Computed values

With r2SCAN+rVV10, we obtain for the etch step (*Si)2(*SiF)SiF + MeOH(g) → (*Si)2(*SiF)Si(OCH3) + HF(g) (MeOH replacing F) on (2×1)-reconstructed Si(100) surface with each dimer atom capped by a single F (1.18 nm² slab model) a zero-point correction to the activation barrier (from the adsorbed state) of -0.05 eV, a zero-point correction to the transition-state energy (relative to the separated reactants) of 0.01 eV, a zero-point correction to the adsorption energy before reaction of 0.05 eV and a zero-point correction to the reaction energy (from the separated reactants to the separated products) of -0.06 eV.
With rev-vdW-DF2, we obtain for MoP4 (molybdenum tetraphosphide) [C2/c] a shortest Mo-Mo distance of 3.204 Å, a shortest Mo-P distance of 2.392 Å and a shortest P-P distance of 2.210 Å.
Calculations on BCl3 on low-cristobalite SiO2(101) with OSiMe3 and OH densities of 2.4 and 2.4 per nm², respectively (adsorbed without dissociation, 0.61/nm²) with r2SCAN+rVV10 (remark: distant slab atoms move, so it may depend on the cell's size; one of several forms of this termination; at best metastable, as a reacted form is lower in r2SCAN+rVV10) yield a deformation energy of the surface of 0.52 eV, a deformation energy of the adsorbate of 1.03 eV, an interaction energy of the deformed adsorbate and surface of -2.08 eV, a nonlocal dispersion term of the adsorption energy of -0.48 eV, a zero-point energy change on adsorption of 0.03 eV and a highest harmonic wavenumber of the adsorbate of 788 cm-1.
Calculations on the gas-phase reaction Ir(allyl)(C2H4)2 + NH3 → Ir(NH2)(C2H4)2 + propene with PBE0-D3(BJ) (remark: not checked against measurements; the saddle lies below the separated products; the barrier from the reactants' complex may be much higher) yield an activation enthalpy at 298 K (one step, from separated reactants) of 103.0 kJ/mol and an activation entropy at 298 K and 1 bar (one step, from separated reactants) of -173 J/(mol K).
With CCSD(T)//ωB97X-D3(BJ), we obtain for the process SiHCl2I(g) + e⁻ → SiCl2I(g) + H⁺(g) + 2e⁻ (remark: not checked against measurements) a thermochemical threshold energy at 0 K of 17.39 eV.
Calculations on tetrakis(dimethylamido)hafnium adsorbed on a full inhibitor layer of trimethoxy(propyl)silane (bound by Si(nPr)(OMe)3 + H* → SiC5H13O2* + CH4O; 1.8 per nm²), less one molecule per cell, on TiN(111) covered by a complete O layer continuing the N sublattice, with H on one third of the O atoms (slab cell with a surface area of 1.62 nm²) with r2SCAN+rVV10 yield a shortest distance from the molecule's H to the surface's Ti of 3.06 Å, a height of the precursor's Hf above the undisturbed layer's top heavy atom of 1.2 Å and a net Bader charge of the adsorbed molecule of 0.02 e.
Calculations on a Si atom (bonded to 3 O at 1.56 to 1.63 Å and 1 N at 1.78 Å; 4.2 Å from the defect's centre; 1.0 Å into the amorphous SiO2 from the interface at the N face (000-1) of GaN) at interstitial H (charge -1; 3.7 Å into the amorphous SiO2 from the interface at the N face (000-1) of GaN) in a stack of SiO2 on the polar faces of GaN with PBEsol ΔSCF on HSE06 geometries (remark: atoms' shifts narrowly missed their lab check; one small model of the interface; the frozen core made Si's shifts 12% too large in test molecules) yield a core-level Si 2p binding-energy shift (relative to the mean line inside the amorphous SiO2 without the defect) of -1.24 eV, an initial-state part of the Si 2p shift (relative to the mean line inside the amorphous SiO2 without the defect) of -0.69 eV and a final-state (screening) part of the Si 2p shift (relative to the mean line inside the amorphous SiO2 without the defect) of -0.55 eV.
Calculations on gaseous MoHBr3 with r2SCAN-D4//ωB97X-D3(BJ) (remark: the singlet is spin-contaminated, so the true gap may be twice this) yield an energy of the singlet relative to the triplet of 42.3 kJ/mol.
With binary-encounter-Bethe (BEB) theory on Hartree-Fock orbitals with an ωB97M-V threshold, we obtain for gaseous AlMe2(NSi2H6) (name: (disilylamido)dimethylaluminium) (remark: not checked against measurements) a peak total electron-impact ionization cross section of 18.6 Å² and an electron energy at the peak of the ionization cross section of 68 eV.
Calculations on [Co(C2H7O7P2)(H2O)4]+ in aqueous media (octahedral, quartet, ligand bound by 2 phosphoryl O, protonated at alcohol O and phosphoryl O ×3; ligand, in any protonation state: 1-hydroxyethane-1,1-diphosphonate) with ωB97M-V/SMD//B3LYP-D4 with no outer waters yield a HOMO energy of -10.192 eV, a LUMO energy (may be a diffuse state) of 0.455 eV, a continuum solvation energy of -406.8 kJ/mol and a dipole moment (about the center of mass) of 18.98 D.
Calculations on the exchange of a solute Si atom with a neighboring Al vacancy in Al (aluminum) [Fm-3m] (hop length 2.83 Å, hop vector (0, 0.5, 0.5) in units of the lattice vectors a, b, c) with RPBE + a wind-force scattering model (remark: the same calculation in r2SCAN missed its lab check) yield an electron-wind coefficient K, the wind's effective charge times the resistivity (negative if pushed along the electron flow) (current along the jump) of -308 μΩ cm.
With CCSD(T)//ωB97X-D3(BJ), we obtain for the gas-phase dissociative ionization e⁻ + MgCpBr → MgCp + Br⁺ + 2 e⁻ (remark: not checked against measurements) a thermochemical threshold energy at 0 K of 15.93 eV.